formula & space group & case & theory & remark & result \\
\hline
NH2⁻ loss from Sc(NH2)2⁻ to form Sc(NH2) in the gas phase & - & - & ωB97M-V//ωB97X-D3(BJ) & not checked against measurements & dissociation energy at 0 K 3.75 eV \\
gas-phase dissociative ionization e⁻ + InCl2(StBu) → InCl2⁺ + StBu + 2 e⁻ & - & - & B2GP-PLYP-D3(BJ)//ωB97X-D3(BJ) & not checked against measurements & thermochemical threshold energy at 0 K 11.07 eV \\
gaseous In(allyl)Me⁻ & - & singlet, anion of: (allyl)(methyl)indium & ωB97X-D3(BJ) & a structure keeps a stray imaginary mode & shortest In-C distance (center to ligand) 2.292 Å; longest In-C distance (center to ligand) 2.877 Å; C-In-allyl angle 91 degrees \\
amorphous InGaZnO4 with 6.9 OH per nm² & - & reaction O-H* + Hf(NMe2)4 → O-Hf(NMe2)3* + HNMe2 (Hf(NMe2)4 = tetrakis(dimethylamido)hafnium) at a full inhibitor layer of butanethiol (bound by BuSH + OH* → C4H9S* + H2O; 5.2 per nm²), less one molecule per cell,, 1.16 nm² cell, gas at 10 Pa & transition-state theory on HSE06-D3(BJ)//r2SCAN+rVV10 & not checked against measurements; a surface atom is drawn up, over an unknown barrier; an unconfirmed saddle; one patch of a glass that a learned potential made; the slab has a lower form; with estimated vibrations & Arrhenius activation energy of the reaction from the adsorbed state (250 °C) 1.56 eV; log10 of the rate constant of the reaction from the adsorbed state in s⁻¹ (250 °C) -5.0; log10 of the reverse rate constant in s⁻¹ (250 °C) 8.6; log10 of the reaction probability per collision (250 °C) -19.2 \\
bare TiN(100) & - & reaction [C5H7O2]* + Ru(dmbd)(CO)3 → [C5H7O2]Ru(dmbd)(CO)2* + CO (Ru(dmbd)(CO)3 = tricarbonyl(2,3-dimethylbutadiene)ruthenium) at a full inhibitor layer of acetylacetone (enol) (bound by Hacac → C5H7O2* + ½ H2; 3.4 per nm²), less one molecule per cell,, 1.78 nm² cell & rev-vdW-DF2//r2SCAN+rVV10 & not checked against measurements; from a constrained structure, not a true saddle; its electronic state is in doubt & activation barrier (from the adsorbed state) 3.05 eV \\
AlF* and CH3CH(CH2)CH3* formation from Al(CH3CH(CH2)CH3)F* on the NiAl(110) surface terminated by aluminum and nickel & - & - & harmonic transition-state theory on r2SCAN+rVV10//rev-vdW-DF2 & the same calculation in rev-vdW-DF2 missed its lab check on barriers & log10 of the forward rate constant in s⁻¹ (200 °C) 4.4; log10 of the forward rate constant in s⁻¹ (300 °C) 5.8; log10 of the forward rate constant in s⁻¹ (400 °C) 6.8; log10 of the backward rate constant in s⁻¹ (300 °C, per site at unit coverages) 11.4 \\
the aqueous cleavage of the Si-N bond of Si(CH3)(NH2)2-NHSiH3 (a cluster model of SiCN) by HF2⁻ & - & 3 further explicit waters, etchant at 1 mol/L, associative path & ωB97M-V/SMD//B3LYP-D4 & this method missed its lab check; the change with temperature is unreliable; probably overstates the barrier, as another protonated group would leave first; ωB97M-V's Si-N barriers are far below those from measured etch rates & Gibbs energy barrier at 80 °C (largest rise from the reactants or any minimum reached first) 79.5 kJ/mol; log10 of the Eyring rate per bond in s⁻¹ (80 °C, 1 mol/L of etchant) 1.1 \\
zinc-blende SiGe & - & interstitial vanadium, alloy with ordered site occupancy, spin-only moment 2 μ_B at charge state +1, 1 μ_B at charge state 0, higher-energy metastable configuration at charge state +1 & r2SCAN + one-dimensional multiphonon theory with HSE06 coupling & the spin is unsure; from an extrapolated curve; other routes probably dominate; such values missed their lab check badly, and real capture can be far faster & direct multiphonon capture cross-section at 300 K (hole capture at charge 0) 1.1e-22 cm² \\
cubic GaP & - & W substituting for Ga (WGa), spin magnetic moments of 2 and 1 μB in charge states +1 and 0, respectively & HSE06 hybrid DFT & - & transition level above valence band (+1/0) 1.06 eV; transition level below conduction band (+1/0) 1.20 eV \\
Al3Sc & Pm-3m, #221 & SISF on (111), displacement 1/3[-1-12], 3% out-of-plane compression, constant-stress work term included & r2SCAN meta-GGA & rough & expansion normal to the fault -0.12 Å \\
gaseous InMe2(nBu)⁻ & - & doublet, anion of: butyldimethylindium & ωB97X-D3(BJ) & - & zero-point energy 5.193 eV \\
wurtzite GaN & P6_3mc, #186 & Ga-site vacancy next to interstitial H (V_Ga–H_i), spin magnetic moments of 1 and 2 μB in charge states +1 and 0, respectively & HISS & the spin is unsure; may be a broken-symmetry spin state; this method missed its lab check & transition level above valence band (+1/0) 1.18 eV; transition level below conduction band (+1/0) 2.88 eV \\
gas-phase dissociation AsH2(OiPr) → AsH2 + OiPr & - & - & ωB97M-V//ωB97X-D3(BJ) & not checked against measurements & bond dissociation energy at 0 K 2.82 eV \\
amorphous In-Ga-Zn oxide (In:Ga:Zn = 3:1:1) & - & O atom (neighbours In at 2.09 Å (which has 6 O), In at 2.14 Å (6 O), In at 2.18 Å (6 O), In at 2.48 Å (5 O)), defect-free, quenched sample 4, 1 eV broadening, energy scale calibrated to ZnO's measured peak & r2SCAN with a full core hole & not checked against measurements; a learned potential made the glass & peak cross-section of the O K-edge absorption (1st of 2 peaks) 0.87 Mb; peak cross-section of the O K-edge absorption (2nd of 2 peaks) 0.89 Mb \\
non-polar orthorhombic (Pbcn) Hf0.5Zr0.5O2 with Mo on 12.5% of the cation sites and compensating vacancies on 6.25% of the cation sites & - & stress-free, one quasi-random Zr14Hf12Mo4O64 cell & r2SCAN meta-GGA & not checked against measurements & shortest edge of the pseudocubic cell 4.995 Å; middle edge of the pseudocubic cell 5.128 Å; longest edge of the pseudocubic cell 5.466 Å \\
amorphous Al2O3 film with Mo(110) top and bottom electrodes and 6.2 × 10¹⁴ cm⁻² of extra oxygen & - & Mo atom (bonded to 2 O at 2.19 to 2.20 Å and 7 Mo at 2.54 to 3.10 Å; in the electrode's outer plane) in a stack & PBEsol ΔSCF on r2SCAN geometries & atoms' shifts narrowly missed their lab check; one small model of the interface; the stack has a lower, rebuilt form & core-level Mo 3d5/2 binding energy (from the Fermi level, calibrated to one measured line) 228.14 eV; core-level Mo 3d binding-energy shift (relative to the mean line inside the electrode) 0.01 eV; initial-state part of the Mo 3d shift (relative to the mean line inside the electrode) 0.13 eV; final-state (screening) part of the Mo 3d shift (relative to the mean line inside the electrode) -0.12 eV \\
polar orthorhombic (Pca21) ZrO2 with Si on 6.25% of the cation sites & - & (001) film at -2% biaxial strain, one quasi-random Zr30Si2O64 cell & DFT-LDA & not checked against measurements & mean static permittivity (at fixed strain) 30.5; static permittivity normal to the film (at fixed strain) 42.2; mean optical permittivity 5.40; static permittivity along the long axis a (at fixed strain) 19.6; static permittivity along b (at fixed strain) 29.5; static permittivity along the polar axis c (at fixed strain) 42.2 \\
InF3 (01-12) surface & - & ligand transfer F* + Hacac → acac* + HF, which hands acac to a top In atom (originally bonded to 6 F), surface unit cell of 1.17 nm² & HSE06-D3(BJ)//r2SCAN+rVV10 & not checked against measurements & adsorption energy before reaction (negative if bound) -1.02 eV; reaction energy (from the separated reactants to the adsorbed products, before desorption) -0.68 eV; reaction energy (from the separated reactants to the separated products, in the surface's lowest form found) -0.41 eV \\
the reaction tmm* → CH2C(CH)CH2* + H* on Si-terminated tetragonal MoSi2(112) & - & tmm: trimethylenemethane & rev-vdW-DF2 & this method missed its lab check & activation barrier from the adsorbed reactant 1.25 eV \\
transition state for the gas-phase reaction of HfI4 with Si(NH2)4 to give Hf(NHSi(NH2)3)I3 and HI & - & singlet path; second reactant: a molecular model of an amino group; surface modeled: silicon nitride & ωB97X-D3(BJ) & another of the model's groups binds in the highest saddle, which may lie too low & Hf-I distance (breaking bond) 3.21 Å; Hf-I Mayer bond order (breaking bond) 0.38; H-N distance (breaking bond) 1.95 Å; H-N Mayer bond order (breaking bond) 0.05; Hf-N distance (forming bond) 2.11 Å; Hf-N Mayer bond order (forming bond) 0.89 \\
NaCl-type MgO with 2 Be substituted for Mg per 16 formula units & - & one quasi-random cell, (111) film clamped to the lattice of VN, space group P1, pseudocubic axes a ≤ b ≤ c & DFT-LDA & not checked against measurements & lattice constant a 4.083 Å; lattice constant b 4.085 Å; lattice constant c 4.085 Å; volume per formula unit 17.03 Å³; largest deviation of a cell angle from 90° 1.1 degrees \\
the gas-phase dissociation ZnMe(OMe) → Zn(OMe) + CH3 & - & - & r2SCAN-D4//ωB97X-D3(BJ) & not checked against measurements & bond dissociation energy at 0 K 2.99 eV \\
an O vacancy with added N near the interface of amorphous HfO2 on amorphous InGa3Zn2O8 & - & 0.7 Å into the amorphous InGa3Zn2O8 from interface 1 & HSE06 hybrid DFT & one site in one model; the glass itself may hold the carrier; includes a wider rearrangement of the stack; this method missed its lab check & transition level above valence band of amorphous InGa3Zn2O8 (+4/+3) 2.02 eV; transition level above valence band of amorphous InGa3Zn2O8 (+3/+2) 2.46 eV; transition level above valence band of amorphous InGa3Zn2O8 (+2/+1) 2.74 eV; transition level above valence band of amorphous InGa3Zn2O8 (+1/-1) 2.75 eV \\
cleavage by aqueous HF of the Ti–N bond in a Ti(OH)3-NHTi(OH)3 cluster modeling the oxidized surface of titanium nitride & - & plus 3 explicit H2O, etchant conc. 1 M, route beginning with attachment of the incoming group to the metal & ωB97M-V/C-PCM//B3LYP-D4 & this method missed its lab check; the metal has fewer neighbors than in many solids, so may react far more easily than its film; the metal may hold too few waters; ωB97M-V's barriers on metals are below measured ones; forms with a further bridge, which can be much lower, were left out & Gibbs energy barrier at 25 °C (largest rise from the reactants or any minimum reached first) 13.2 kJ/mol; log10 of the Eyring rate per bond in s⁻¹ (25 °C, 1 mol/L of etchant) 10.5 \\
molybdenite (MoS2) & P6_3/mmc, #194 & N substituting for S next to interstitial H (N_S–H_i), 2H polytype, at the measured lattice, charge 0, C3v symmetry, local vibrational mode: the 3rd highest of 5 & DFT (PBEsol) & - & harmonic wavenumber 598 cm-1 \\
amorphous In-Ga-Zn oxide (In:Ga:Zn = 1:3:2) & - & O atom (neighbours Ga at 1.87 Å (which has 3 O), Ga at 2.00 Å (5 O), Ga at 2.01 Å (5 O), In at 2.42 Å (6 O); 2.38 Å from the defect) at an O vacancy holding one H (charge +1; as H on metal; the missing O was bonded to 3 Ga; nearest metals Ga at 1.7 Å, Ga at 2.0 Å, Ga at 2.2 Å, Ga at 3.5 Å and Ga at 3.5 Å) & HSE06 ΔSCF on r2SCAN geometries & not checked against measurements; a learned potential made the glass; without the cell's charged background, about 0.2 eV higher per unit of positive charge & core-level O 1s binding-energy shift (relative to its element's mean in the defect-free film) 1.19 eV \\
aqueous cleavage of the Si-Si bond of SiH2(OH)-SiH2PH2 (a cluster model of phosphorus-doped silicon) by OH⁻ & - & 3 additional explicit water molecules, 1 M etchant, associative mechanism & LC-ωPBE-D3(BJ)/SMD//B3LYP-D4 & this method missed its lab check & Gibbs energy barrier at 25 °C (largest rise from the reactants or any minimum reached first) 55.7 kJ/mol; log10 of the Eyring rate per bond in s⁻¹ (25 °C, 1 mol/L of etchant) 3.0 \\
Hf0.5Zr0.5O2 in the tetragonal P42/nmc structure with Sc replacing 6.25% of the cations, charge-balanced by vacancies on 1.56% of the O sites & - & -3% biaxial strain relative to the polar phase's (111) plane, lowest-energy orientation for this phase, one Hf15Zr15Sc2O63 SQS cell & r2SCAN meta-GGA & not checked against measurements; the tetragonal cell is distorted, and is tetragonal only on average & theoretical band gap (counting any defect levels) 4.06 eV \\
Ru in place of one Ni atom 3.8 Å below the Ni-terminated δ-Ni2Si(100) surface & - & axes b < a < c & BEEF-vdW on rescaled rev-vdW-DF2 geometries & the same calculation in rev-vdW-DF2 missed its lab check on pure metals; the clean slab may be magnetic & substitution energy (Ru taken from solid Ru, Ni returned to ferromagnetic solid Ni) 0.33 eV \\
gas-phase reaction InH2(NEtMe) → InH3 + MeN=CHMe & - & - & transition-state theory on ωB97M(2)//PBE0-D3(BJ) & not checked against measurements & log10 of the high-pressure rate constant in s⁻¹ (200 °C) -1.5; log10 of the high-pressure rate constant in s⁻¹ (300 °C) 1.1; log10 of the high-pressure rate constant in s⁻¹ (400 °C) 2.9 \\
CH4 on bare alpha-MoO3(010) & - & not dissociated, surface concentration 0.77E14 cm-2 & ωB97M-V//r2SCAN+rVV10 & - & adsorption energy (negative if bound) -0.13 eV \\
the gas-phase reaction ZrMe4 + HF → ZrMe3F + CH4 & - & - & r2SCAN-D4//PBE0-D3(BJ) & not checked against measurements & reaction enthalpy at 298 K -241.6 kJ/mol \\